Calculated properties

With DD-PBE0, we obtain for triclinic LuAlNb$_2$O$_8$ (space group P1, triclinic) a calculated largest energy gap near the Fermi level of 5.679 eV and a calculated occupied-unoccupied gap of 5.679 eV. Calculations on gallium at the germanium position (GaGe) in perovskite-type cadmium metagermanate (1 out of 8) with HSE06 hybrid DFT (remark: doubtful: the moment doesn't fit the electron count, so bands are partly filled on this k-mesh) yield a calculated largest energy gap near the Fermi level of 2.935 eV, a calculated occupied-unoccupied gap of 0.000 eV, a net magnetic moment of the simulation cell (spin only) of 0.500 μ_B and a largest atomic spin magnetic moment of 0.048 μ_B. With HSE06 hybrid DFT, we obtain for rhodium at the aluminum position (RhAl) (next to 1 N) in rhombohedral Al$_6$C$_3$N$_2$ (space group R$\bar{3}$m, rhombohedral) (1 out of 24) (remark: doubtful: the moment doesn't fit the electron count, so bands are partly filled on this k-mesh) a calculated largest energy gap near the Fermi level of 1.515 eV, a calculated occupied-unoccupied gap of 0.000 eV, a net magnetic moment of the simulation cell (spin only) of 1 μ_B and a largest atomic spin magnetic moment of 0.569 μ_B. Calculations on a neutral oxygen monovacancy ($\mathrm{v_{O}}$) (4-fold site) in monoclinic SrAlVO$_5$ (space group C2/c, monoclinic) (32-atom supercell) with r2SCAN meta-GGA yield a calculated largest energy gap near the Fermi level of 1.017 eV and a calculated occupied-unoccupied gap of 0.638 eV.